{"compound": "TiTaAl2C4", "space_group": "C2/m", "system": "(010) surface, 4.6 Å film", "method": "r²SCAN", "work function [eV]": 4.55}
{"compound": "HfScSb", "space_group": "P4/nmm, no. 129", "system": "Sn_Sb defect, 1 in 8", "method": "r²SCAN", "electronic DOS in a window of about ±0.4 eV centered on the Fermi energy [states/eV per atom]": 0.726}
{"compound": "Sr2BaTe3", "space_group": "C2/c, no. 15", "method": "LDA", "remark": "doubtful: it includes the strain energy of another functional's geometry", "enthalpy of formation [eV per atom]": -1.76}
{"compound": "ordered Sr0.75Ca0.25FeO3", "space_group": "Amm2, no. 38", "system": "K_Sr defect (site 3 of 3), 1 in 6", "method": "r²SCAN", "remark": "doubtful: it includes the strain energy of another functional's geometry", "substitution energy E_sub [eV]": 4.40}
{"compound": "MoScB2", "space_group": "Amm2, no. 38", "method": "GGA-PBEsol", "transverse elastic wave velocity in the polycrystal [km/s]": 5.327, "Debye temperature derived from elastic moduli [K]": 781.8}
{"compound": "AgCu2Au2Ni4", "space_group": "Cm, no. 8", "method": "EAM (force field)", "bulk elastic modulus [GPa]": 118}
{"compound": "thallium gallium diselenide", "space_group": "I4/mcm, no. 140", "system": "(100) surface plane, 8.0 Å film", "method": "LDA", "E_vac − E_CBM [eV]": 5.27}
{"compound": "CuCo2Ti2", "space_group": "P4/mbm, no. 127", "system": "(100) surface plane, 13.3 Å film", "method": "r²SCAN", "E_surf [J/m2]": 2.35}